DFT results

With r²SCAN, we obtain for HfVW (Imma) an elastic shear modulus of 55 GPa and a modulus of elasticity of 150 GPa.

Calculations on SrLiAs (Pnma) with r²SCAN yield an elastic shear modulus of 29 GPa and a modulus of elasticity of 71 GPa.

Calculations on AlMg₃Sr₂ (P6₃/mmc) with r²SCAN yield an elastic shear modulus of 21 GPa and a modulus of elasticity of 52 GPa.

With r²SCAN, we obtain for SrI2-type CaCl₂ an elastic shear modulus of 18 GPa and a modulus of elasticity of 46 GPa.

Calculations on CdZn3Se4 (I-42m) with r2SCAN+rVV10 yield an elastic shear modulus of 25 GPa and a modulus of elasticity of 66 GPa.

Calculations on lorenzenite (Ti₂Na₂Si₂O₉) with r²SCAN yield an elastic shear modulus of 68 GPa and a modulus of elasticity of 168 GPa.

With r2SCAN+rVV10, we obtain for In₄Sb₃P (I-42m) an elastic shear modulus of 25 GPa and a modulus of elasticity of 64 GPa.

Calculations on Ti₂GeSi (P2₁/m) with r²SCAN yield an elastic shear modulus of 91 GPa and a modulus of elasticity of 226 GPa.

With r²SCAN, we obtain for Ni₁₂Nd₂P₇ (P-6) an elastic shear modulus of 78 GPa and a modulus of elasticity of 204 GPa.

Calculations on Ag₇AsS₆ (P2₁3) with r²SCAN yield an elastic shear modulus of 14 GPa and a modulus of elasticity of 39 GPa.

Calculations on Nb₃B₄ (Immm) with r2SCAN+rVV10 yield an elastic shear modulus of 218 GPa and a modulus of elasticity of 522 GPa.

Calculations on MnPrCsTe₃ (Cmcm) with r2SCAN+rVV10 yield an elastic shear modulus of 12 GPa and a modulus of elasticity of 31 GPa.

Calculations on Sc₆O₅ (C2/m) with r2SCAN+rVV10 yield an elastic shear modulus of 87 GPa and a modulus of elasticity of 223 GPa.

Calculations on Pd₂MgTb₂ (P4/mbm) with r²SCAN yield an elastic shear modulus of 27 GPa and a modulus of elasticity of 74 GPa.

Calculations on Ni₅NaAs₃ (Cmcm) with r²SCAN yield an elastic shear modulus of 49 GPa and a modulus of elasticity of 129 GPa.

Calculations on Ta₂SrBaO₇ (Cmcm) with r2SCAN+rVV10 yield an elastic shear modulus of 75 GPa and a modulus of elasticity of 191 GPa.

Calculations on AlMg₈Sb₇F₄₀ (P1) with r²SCAN yield an elastic shear modulus of 30 GPa and a modulus of elasticity of 75 GPa.

Calculations on Ir₅Ge₇ (I4mm) with r²SCAN yield an elastic shear modulus of 67 GPa and a modulus of elasticity of 179 GPa.

With r2SCAN+rVV10, we obtain for Bi₉Ac₂Sr (P4/mmm) an elastic shear modulus of 17 GPa and a modulus of elasticity of 46 GPa.

Calculations on NaAlH4 (I41/a) with r2SCAN+rVV10 yield an elastic shear modulus of 16 GPa and a modulus of elasticity of 39 GPa.

Calculations on AlCu₂Pd₅ (Pbam) with r²SCAN yield an elastic shear modulus of 57 GPa and a modulus of elasticity of 154 GPa.

Calculations on NbCu (Cmcm) with r2SCAN+rVV10 yield an elastic shear modulus of 52 GPa and a modulus of elasticity of 141 GPa.

Calculations on In₆Ba₄O₁₃ (Iba2) with r2SCAN+rVV10 yield an elastic shear modulus of 52 GPa and a modulus of elasticity of 137 GPa.

Calculations on Pd2Sb (Cmc21) with r2SCAN+rVV10 yield an elastic shear modulus of 45 GPa and a modulus of elasticity of 122 GPa.

Calculations on In₅Mg₂ (C2/c) with r²SCAN yield an elastic shear modulus of 4 GPa and a modulus of elasticity of 13 GPa.

Calculations on MgCaS₂ (P3m1) with r²SCAN yield an elastic shear modulus of 19 GPa and a modulus of elasticity of 50 GPa.

With r²SCAN, we obtain for HfGeAs (P4/nmm) an elastic shear modulus of 72 GPa and a modulus of elasticity of 181 GPa.

With r2SCAN+rVV10, we obtain for Mg₂La₂Sb₃ (R-3m) an elastic shear modulus of 31 GPa and a modulus of elasticity of 79 GPa.

With r²SCAN, we obtain for PrVO4 (P21/c) an elastic shear modulus of 46 GPa and a modulus of elasticity of 121 GPa.

With r²SCAN, we obtain for A15 GaNb₃ an elastic shear modulus of 42 GPa and a modulus of elasticity of 116 GPa.

With r2SCAN+rVV10, we obtain for FePb₃₁Se₃₂ (Fmm2) an elastic shear modulus of 28 GPa and a modulus of elasticity of 72 GPa.

With r²SCAN, we obtain for Zr₃La₂Ge₄ (Pnma) an elastic shear modulus of 56 GPa and a modulus of elasticity of 141 GPa.